Calculated properties

According to ωB97M-V//r2SCAN+rVV10, the reaction O-Ta(NMe2)4* + H → O-Ta(NMe2)3(NMeCH2)* + H2 (hydrogen abstraction by a radical; following O-H* + Ta(NMe2)5 → O-Ta(NMe2)4* + HNMe2; the grafted Ta is bonded to one O of the surface) on α-cristobalite SiO2(101) with single silanols (one OH per surface Si) at 4.9 per nm² (slab model with a 1.63 nm² lateral cell) (remark: not checked against measurements) has a pre-reaction adsorption energy, negative when bound of 0.17 eV, an energy of the separated products relative to the separated reactants of -0.63 eV, an energy of reaction from isolated reactants to adsorbed products, before any product desorbs of -0.67 eV and a ΔE_des of the gaseous product of 0.04 eV.
At the DFT (r2SCAN) level, a Ga atom (bonded to 4 O; 2.74 Å from the defect) at an O vacancy holding two H (charge +2; as one H on metal and a hydroxyl; the missing O was bonded to 2 In, 1 Ga and 1 Zn; nearest metals Ga at 1.9 Å, Zn at 2.1 Å, In at 2.3 Å, In at 2.5 Å and Zn at 3.3 Å) in amorphous InGaZnO4 (cooled at 3 K/ps) (remark: not checked against measurements; a learned potential made the glass; without the cell's charged background, about 0.2 eV higher per unit of positive charge; with the core hole its sign may differ) shows an initial-state contribution to the Ga 1s binding energy shift from the average over Ga atoms in the defect-free film of 0.26 eV and an initial-state Ga 1s core-level binding energy shift relative to the same atom in the defect-free structure of 0.27 eV.
According to r2SCAN+rVV10, Hf(OEt)4 adsorbed on bare Ru(0001) (adsorbed as the whole molecule, 0.63 per square nanometre) (remark: this method missed its lab check; counts from the monomer, though the vapour can be largely dimers) has an Ead (negative values indicate attraction to the surface) of -3.40 eV.
At the r2SCAN+rVV10 level, a shorted capacitor of polar (Pca21) Hf0.5Zr0.5O2 (111) between Ru(0001) electrodes (6 cation planes thick, ordered alloy, hcp Ru strained to fit the film, abrupt single-domain model, polarization counted from cubic fluorite, polarized from bottom to top, with one O vacancy just above cation plane 4 from the bottom (by its place in the cubic fluorite), on a site that is fourfold in the bulk, one per 45 Å², neutral cell) (remark: not checked against measurements) shows a distance from the removed atom's site to the nearest zirconium after ionic relaxation of 2.14 angstrom, a distance from the removed atom's site to the nearest oxygen after ionic relaxation of 2.43 angstrom and a distance from the removed atom's site to the nearest hafnium after ionic relaxation of 2.22 angstrom.
At the r2SCAN-D4//ωB97X-D3(BJ) level, the ionizing collision of an electron with a free IrF2(OH) molecule producing IrF(OH) + F⁺ + 2e (remark: not checked against measurements) shows a thermochemical reaction threshold ΔE(0 K) of 21.21 eV.
At the DFT (r2SCAN) level, Cu on B's site in BN (space group F-43m) (in its lowest form at each charge) (remark: not checked against measurements) shows a relaxation volume in charge state 0 of 8.8 Å^3, a minimum dE_f/dε over defect orientations for biaxial tensile strain in the (001) plane, charge state 0 of -383 meV/%, a biaxial strain coefficient of the defect formation energy ((001) plane, tensile positive), highest value over all orientations, charge state 0 of -315 meV/%, a rate of change of the formation energy with uniaxial-stress tensile strain along [110], q = 0, lowest value over orientations of -247 meV/% and a strain derivative of the defect formation energy for uniaxial stress along [110] (tensile strain positive), charge state 0, maximum over defect orientations of -138 meV/%.
At the HSE06 ΔSCF on r2SCAN+rVV10 geometries level, a surface Al atom (bonded to F and 3 O; 1.6 Å below the adsorbate-free surface's top heavy atom) beside intact adsorbed aniline on F-terminated amorphous Al2O3 (7.2 F nm⁻²) (adsorption density 0.90 nm⁻²) (remark: its lab check passed, but had no case like this; one small patch, and a learned potential made the glass; the surface is metastable, as it has a lower form; a bond of the surface opens) shows an Al 2p3/2 relative binding energy (substrate line set to zero) of -0.06 eV.
According to HISS, interstitial H near the interface of Si0.5Ge0.5 strained to Si(001) (depth 1.4 Å in Si (interface 1), bonded to 2 Si in charge state +1 and to 1 Si in charge state -1) (remark: one site in one model; the same calculation in HSE06 missed its lab check) has a trap energy ET − EV for the +1/-1 transition, with respect to the Si0.5Ge0.5 valence band of 0.44 eV.
At the r2SCAN+rVV10 level, benzotriazole adsorbed on amorphous Si3N4 with 4.3 NH2 and 4.3 NH per nm² (adsorbed as the whole molecule, 0.86 per square nanometre) (remark: one small patch, and a learned potential made the glass; the surface is metastable, as it has a lower form) shows a Bader net charge on the adsorbed molecule or its fragments of -0.06 e and a shift in the local vacuum level above the surface upon adsorption of 0.44 eV.
At the r2SCAN on r2SCAN+rVV10 geometries level, a C atom (in C4H9S; bonded to 2 H, C and S) of reacted BuSH (split into C4H9S (on Zr) and H (on O)) on hydroxylated monoclinic ZrO2(-111), with 4.5 bridging OH per nm² (coverage 0.75 per nm²) (remark: other products may be lower) shows a ground-state q_Bader(C) of -0.04 e, a final-state Bader charge of C, including the core-hole charge of -1.06 e and an increase in the adsorbate's Bader electron population with the core hole (an overestimate of the charge transfer) of 0.19.
According to r2SCAN+rVV10//rev-vdW-DF2, the reaction WOCl4(g) + 2 SiCl4(g) + 7 H2(g) → WSi2(s) + 12 HCl(g) + H2O(g) (remark: this method missed its lab check, putting depositions too far uphill) has an E_elec(products) − E_elec(reactants) of 6.50 eV, a ΔG_rxn (200 °C, each gas at 1 bar) of 4.31 eV, a ΔG_rxn (300 °C, each gas at 1 bar) of 3.82 eV and a ΔG_rxn (400 °C, each gas at 1 bar) of 3.33 eV.
According to r2SCAN+rVV10, MoO2Cl2 adsorbed on a full inhibitor layer of thiophene (bound by thiophene → C4H4S*; 2.6 per nm²) on clean Mo(110) surface (1.54 nm² of surface per supercell) (remark: not checked against measurements) has a molecular adsorption energy (negative if bound) of -2.29 eV.
According to HSE06+rVV10 on r2SCAN+rVV10 geometries, one Mn atom on free-standing monolayer 1H-MoSe2 with a vacancy of one Mo and three of its Se neighbours (cut from the upper face) (remark: not checked against measurements; the top is a crossing of two electronic states; assumes that the spin changes freely; leaving the opening costs more) has an out-of-plane diffusion barrier across the sheet from the top side, from the landing site of 0.11 eV and a penetration barrier from below, relative to the landing site of 0.04 eV.
According to rev-vdW-DF2, an ordered monolayer of the thiol C12H26S (R-SH → RS* + ½ H2, R = dodecyl) on bare TiN(100) (3.74 molecules per nm², 1 per cell) has a gauche defect count of the molecular tails of 0 per cell, an average number of bonds between adsorbate and surface, Nb of 2 per molecule and a bond length ⟨r(S_mol–Ti_surf)⟩ of 2.63 angstrom.
At the PBE0-D3(BJ)/SMD//B3LYP-D4 level, H3PO4-induced splitting of Ga(OH)F(H2O)-OGa(OH)2(H2O) (Ga2O3 model cluster) at its Ga–O bond under aqueous conditions (3 additional explicit water molecules, 1 M etchant, pathway in which the metal first binds the incoming group) (remark: this method missed its lab check; the metal has fewer neighbors than in many solids, so may react far more easily than its film; the metal may hold too few waters; ωB97M-V's barriers on metals are below measured ones; forms with a further bridge, which can be much lower, were left out) shows a Gibbs free energy barrier at 25 °C (largest rise from the reactants or any preceding minimum) of 43.5 kJ mol⁻¹ and a log10(k_Eyring/s⁻¹) per bond at 25 °C with 1 mol/L etchant of 5.2.
According to DD-r2SCAN, Al on Hf's site next to interstitial H in monoclinic HfO2 (space group P21/c) (net spin 1 μB at charge -1 and 0 μB at charge -2, in a metastable form at charge -1) (remark: one charge is never the lowest (negative U); it has rearranged away from the named sites; the host also self-traps holes; such values missed their lab check) has a classical (Franck-Condon) emission energy for radiative hole capture at charge -2 of 1.52 eV and a vertical photoionization energy for hole emission from charge state -1 of 5.28 eV.
According to ωB97M-V//ωB97X-D3(BJ), the neutral loss of GeH3 from rearranged gaseous GeH3F⁺ yielding F⁺ (remark: not checked against measurements) has a dissociation energy D_0 of 12.71 eV.
According to DFT (r2SCAN), a single N-for-O substitution in an amorphous oxide with cation composition In:Ga:Zn = 1:4:1 (charge +1, as N bonded to an O, with O bonded to Ga at 1.86 Å, Ga at 2.06 Å, and N bonded to Ga at 1.88 Å, Ga at 1.93 Å, Ga at 1.99 Å) (remark: a learned potential made the glass) has an interatomic distance of the O–N bond of 1.528 angstrom, a highest harmonic vibrational frequency of the defect atoms (host fixed) of 864 cm⁻¹, a net atomic charge of that O from Bader analysis of -0.89 e and a net atomic charge of that N from Bader analysis of -0.96 e.
According to B2GP-PLYP-D3(BJ)//ωB97X-D3(BJ), dissociative ionization of gas-phase InHI2 by electron impact to give InI2⁺ + H + 2e⁻ (remark: not checked against measurements) has a thermochemical reaction threshold ΔE(0 K) of 9.87 eV.
According to rev-vdW-DF2, the reaction Ir(Cp)* → Ir* + (Cp)* on Ir(211) (remark: this method missed its lab check; no saddle, and the path may rise further) has a forward barrier on the proposed reaction coordinate, measured from the adsorbed reactant of 0.61 eV.
According to ωB97M-V/SMD//B3LYP-D4, the wet-etch reaction in which HF in water breaks the Si-Si bond of silicon modeled as a SiH2(OH)-SiH2SiH3 cluster (extra explicit waters: 3, etchant: 1 M, mechanism: associative) (remark: this method missed its lab check; the change with temperature is unreliable) has a Gibbs free energy barrier at 80 °C (largest rise from the reactants or any preceding minimum) of 84.5 kJ mol⁻¹ and a log10(k_Eyring/s⁻¹) per bond at 80 °C with 1 mol/L etchant of 0.4.
At the DFT (r2SCAN) level, an O atom (neighbours Zn at 1.97 Å (which has 3 O), Zn at 2.03 Å (4 O), In at 2.17 Å (5 O), In at 2.43 Å (4 O); 3.01 Å from the defect) at an O vacancy (charge +1; the missing O was bonded to 1 In and 2 Zn; nearest metals Zn at 1.9 Å, In at 2.0 Å, Zn at 2.4 Å, Zn at 2.8 Å and In at 3.4 Å) in amorphous In-Ga-Zn-O (In:Ga:Zn = 1:1:2) (remark: a learned potential made the glass; this form is never the stable one in HSE06) shows a site-projected s spin magnetisation (PAW sphere) of 0.008 electrons and a p-electron spin moment of the atom within its PAW sphere of 0.062 electrons.
At the ωB97M-V//PBE0-D3(BJ) level, the gas-phase reaction AuCl(CO) → AuCl + CO (remark: this method missed its lab check) shows a BDE at 298 K of 200.0 kJ mol⁻¹, a G(products) − G(reactants) at 298 K and 1 bar of 155 kJ mol⁻¹, a G(products) − G(reactants) at 500 K and 1 bar of 123 kJ mol⁻¹ and a G(products) − G(reactants) at 700 K and 1 bar of 92 kJ mol⁻¹.
According to harmonic transition-state theory on r2SCAN+rVV10//rev-vdW-DF2, the reaction CuI* + Al* → AlI* + Cu* on Al-terminated θ-CuAl2(001) (remark: the same calculation in rev-vdW-DF2 missed its lab check on barriers; the saddle is only one stage's, and another may be higher; a lower minimum lies just before the saddle; DFT didn't follow the whole path) has a log10 of the forward rate coefficient in s⁻¹ per surface site at 200 °C, for unit coverages of the reactants of 8.9, a log10 of the forward rate coefficient in s⁻¹ per surface site at 300 °C, for unit coverages of the reactants of 9.7 and a log10 of the forward rate coefficient in s⁻¹ per surface site at 400 °C, for unit coverages of the reactants of 10.1.
At the r2SCAN on r2SCAN+rVV10 geometries level, a C atom (bonded to 2 H, O and C; one of 4 alike) of intact adsorbed Si(OEt)4 on clean Rh(111) surface (adsorption density 1.01 nm⁻²) (remark: the hole is probably overscreened in this small cell) shows a final-state Bader charge of C, including the core-hole charge of -0.62 e and an increase in the adsorbate's Bader electron population with the core hole (an overestimate of the charge transfer) of 0.47.
According to PBE0-D3(BJ)//ωB97X-D3(BJ), dissociative ionization of gas-phase GaF2(NH2) by electron impact to give GaF(NH2)⁺ + F + 2e⁻ (remark: not checked against measurements) has a thermochemical reaction threshold ΔE(0 K) of 13.12 eV.
According to HSE06 on r2SCAN geometries, a Ga atom (bonded to 4 O; 3.58 Å from the defect) at interstitial H (charge +1; as a hydroxyl; nearest metals Ga at 2.4 Å, In at 2.5 Å, Ga at 2.5 Å, Zn at 2.6 Å and Ga at 2.9 Å) in amorphous In-Ga-Zn-O (In:Ga:Zn = 2:2:1) (remark: such values missed their lab check; a learned potential made the glass) has a C_Q(⁷¹Ga) of 17.7 MHz.
According to RPBE on rescaled r2SCAN geometries, a substrate-free layer, 1.24 nm thick, parallel to the (111) plane of nickel disilicide (space group Fm-3m) (12 atomic planes, both sides ending in Si 0.78 Å above the adjacent Ni plane as cut, ordered F overlayer adsorbed on the upper side at 8 atoms nm⁻², current in the [10-1] direction at 300 K) (remark: not checked against measurements) has a G_ball/W of 7.13 G₀/nm, a conductance per unit cross-section in the ballistic limit of 0.437 ×10¹⁵ S/m², a ballistic G/A as a fraction of the bulk value of 0.734, a conductivity relative to bulk at the same constant relaxation time of 0.622 and a ballistic conductance relative to the clean film along the same crystal direction of 0.810.
According to DFT (r2SCAN), interstitial H in amorphous In-Ga-Zn oxide (In:Ga:Zn = 1:3:2) (charge -1, with H bonded to In at 1.84 Å, In at 2.29 Å, and 2.47 Å from the nearest O) (remark: a learned potential made the glass; this method's wavenumbers just missed their lab check) has a highest H vibrational frequency in the harmonic approximation of 1446 cm⁻¹ and a q_Bader(H) of -0.47 e.
At the rev-vdW-DF2 level, CH3CH2CH2CH2 adspecies on the Al termination of RuAl(100) shows a shortest interfacial C–Al bond, adsorbate C to surface Al of 2.03 angstrom and a maximum C–C bond distance in the adsorbate of 1.53 angstrom.
At the transition-state theory on rev-vdW-DF2//r2SCAN+rVV10 level, the reaction [C2H5O]* + Hf(OtBu)4 → OtBu* + [C2H5O]Hf(OtBu)3 (Hf(OtBu)4 = tetrakis(tert-butoxo)hafnium) at a full inhibitor layer of ethanol (bound by EtOH → C2H5O* + ½ H2; 6.7 per nm²), less one molecule per cell, on clean W(110) surface (surface cell area 1.48 nm², p = 10 Pa) (remark: not checked against measurements; from a constrained structure, not a true saddle; the reference layer relaxed to a lower form; with estimated vibrations) shows a log10 of the forward rate constant from the adsorbed state (s⁻¹) at 250 °C of -37.9.
According to rev-vdW-DF2//r2SCAN+rVV10, the reaction OctSH → SH* + C8H17* (OctSH = 1-octanethiol) on bare Cu(111) (1.48 nm² cell) (remark: r2SCAN+rVV10 missed its lab check on barriers) has an activation energy Ea referenced to the adsorbed state of 1.10 eV and a transition-state level, with the zero of energy at the separated reactants of -0.19 eV.